Computed values

Q: What does DFT (r2SCAN) give for Co2WSi3 (P-4m2, No. 115)?
A: The isotropic shear modulus μ (Hill approximation) is 114.5 GPa, the Young's modulus (Voigt–Reuss–Hill average) is 292.2 GPa, the C11 is 396.4 GPa, the C12 is 104.5 GPa and the C13 is 145.4 GPa.

Q: What does PET-OMat-S (machine-learned potential) give for Sc3GeN (Pm-3m, No. 221)?
A: The isotropic shear modulus μ (Hill approximation) is 69.22 GPa, the Young's modulus (Voigt–Reuss–Hill average) is 170.8 GPa, the C11 is 226.3 GPa, the C12 is 47.33 GPa, the C44 is 58.23 GPa and the Poisson's ratio ν_H in the Hill approximation is 0.234.

Q: What does SevenNet-l3i5 (machine-learned potential) give for Sr2ScO3F (P4/nmm, No. 129)?
A: The isotropic shear modulus μ (Hill approximation) is 41.29 GPa, the Young's modulus (Voigt–Reuss–Hill average) is 107.9 GPa, the C11 is 150.4 GPa, the C12 is 64.82 GPa, the C13 is 62.08 GPa and the C33 is 157.9 GPa.

Task: estimate the SevenNet-l3i5 (machine-learned potential) result for Ni2AgSn6 (C2/m).
Answer: isotropic shear modulus μ (Hill approximation) 11.26 GPa, Young's modulus (Voigt–Reuss–Hill average) 31.55 GPa, Poisson's ratio ν_H in the Hill approximation 0.401, speed of sound (longitudinal, polycrystalline) 2.946 km/s, polycrystalline shear wave velocity 1.200 km/s and θ_D from elastic constants 144.1 K

Q: What does PET-OMat-S (machine-learned potential) give for HfAu4Zn (F-43m) (on the lattice of HfCu4Zn)?
A: The isotropic shear modulus μ (Hill approximation) is 125.2 GPa, the Young's modulus (Voigt–Reuss–Hill average) is 350.1 GPa, the C11 is 663.1 GPa, the C12 is 525.7 GPa, the C44 is 187.1 GPa and the Poisson's ratio ν_H in the Hill approximation is 0.398.

Q: What does EAM (force field) give for WMo2Co (R-3m, No. 166) (remark: doubtful: it relaxed to a cell whose proportions differ from the given one's by over 8%)?
A: The isotropic shear modulus μ (Hill approximation) is 46.47 GPa, the Young's modulus (Voigt–Reuss–Hill average) is 124.9 GPa, the C11 is 206.0 GPa, the C12 is 95.12 GPa, the C13 is 86.18 GPa and the C33 is 254.0 GPa.

Task: estimate the r2SCAN+rVV10 result for B1 strontium monoxide.
Answer: isotropic shear modulus μ (Hill approximation) 61.54 GPa, Young's modulus (Voigt–Reuss–Hill average) 152.2 GPa, Poisson's ratio ν_H in the Hill approximation 0.237, speed of sound (longitudinal, polycrystalline) 5.955 km/s, polycrystalline shear wave velocity 3.497 km/s and θ_D from elastic constants 448.0 K
Experimentally, SrO (Fm-3m) has a shear modulus of 59 GPa (rocksalt), a Young's modulus of 143 GPa (cubic, polycrystal, 293 K), a Poisson's ratio of 0.212 (300 K, Hill average of single-crystal elastic constants), a longitudinal speed of sound of 5.77 km/s (rock salt, polycrystal), a transverse speed of sound of 3.43 km/s (300 K, Hill average of single-crystal elastic constants) and a Debye temperature of 437.8 K (rock salt, 298 K, from elastic constants, Hill average of single-crystal elastic constants, ultrasonic pulse).

Task: estimate the DFT (PBEsol) result for Cs2SrF4 (I4/mmm, No. 139).
Answer: isotropic shear modulus μ (Hill approximation) 14.15 GPa, Young's modulus (Voigt–Reuss–Hill average) 37.20 GPa, C11 70.80 GPa, C12 11.48 GPa and C13 18.70 GPa